Simulation summary

| crystal | space group | system | method | remark | effective mass of electrons [mₑ] | experimental value |
|---|---|---|---|---|---|---|
| h-boron nitride | P63/mmc, hexagonal | (0001) in-plane biaxial strain of -2.4% | non-SCC DFTB+LJ (tight binding) | - | 0.53 | - |
| YInGa4Al2N8 | Pm, monoclinic | uniaxially strained by +2.4% along [100], zero transverse strain | PBEsol | - | 0.18 | - |
| BaSrHfZrO6 | P2/m, monoclinic | external pressure of 2 GPa | SCAN | - | 0.53 | - |
| Mg2GeSiO6 | R3, rhombohedral | - | PBEsol | - | 0.38 | - |
| Sb2Se3 (antimony selenide) | - | atomically thin sheet | PBEsol | - | 0.12 | - |
| GeSiN2O | Cm, monoclinic | +1.5% strain applied along the [010] axis | PBE | - | 0.45 | - |
| AlBN2 | Pmm2 | at 4 GPa | LDA | - | 0.59 | - |
| Al2AsSb | P3m1, trigonal | - | r2SCAN | - | 0.17 | - |
| Y5LuTa2O14 | C2/m, monoclinic | - | mBJ | doubtful | 2.04 | - |
| Sr2HgB2O6 | R-3m | - | PBE | - | 0.36 | - |
| double perovskite cesium sodium indium chloride | - | (001) in-plane biaxial strain of +0.8% | PBEsol | - | 0.42 | - |
| Ge2SeTe | - | atomically thin sheet, biaxial in-plane strain ε = +0.5% | r2SCAN+rVV10 | doubtful | 0.14 | - |
| MgZn3O4 | P3m1, trigonal | (0001) in-plane biaxial strain of -1.6% | GLLB-SC | - | 0.30 | - |
| SiGeO4 | P-421m | - | PBE | - | 0.33 | - |
| YNbO4 (yttrium niobate) | P-4m2, tetragonal | external pressure of 4 GPa | PBEsol | doubtful | 0.61 | - |
| beta-silicon nitride | - | (0001) biaxial strain, ε∥ = +2%, ε⊥ = 0 | GFN1-xTB (tight binding) | - | 1.25 | Si3N4 (amorphous): electron mass = 0.5 m_e (film, approximate value) |
| Li8HfO6 | R-3, rhombohedral | (0001) biaxial strain, ε∥ = +2%, ε⊥ = 0 | GLLB-SC | - | 0.66 | - |
| BaSnO3 | I4/m | on the lattice of BaTiO3 | r2SCAN | - | 0.37 | BaSnO3 (Pm-3m): electron mass = 0.4 m_e (film, 298 K, from thermopower versus carrier density, La-doped, thermopower modulation) |
| HfGeSi2O8 | Immm | - | r2SCAN | - | 0.40 | - |
| zinc-blende beryllium sulfide | F-43m, cubic | - | PBE | doubtful: the result may have an error that comes from the set-up or the analysis | 0.37 | - |
| KScHf2O6 | Amm2 | - | PBEsol | doubtful | 1.86 | - |
| YSc2InN4 | P2/m, monoclinic | - | r2SCAN | - | 0.33 | - |
| ScNaZr2O6 | I-42m, tetragonal | - | PBEsol | doubtful | 2.03 | - |
| La2AlLuO6 | Pm | - | PBE | - | 0.51 | - |